- C in Fd-3m, Er on C's site: r²SCAN with HSE06 band edges (remark: not converged with the cell's size; such peaks were too low in GaN; this method missed its lab check on levels) emission peak if radiative (electron capture at charge 0) 2.46 eV
- 2H-MoS2, Si substituting for Mo: r²SCAN+rVV10 with HSE06 band edges (remark: such peaks were too low in GaN) emission peak if radiative (hole capture at charge -2) 0.79 eV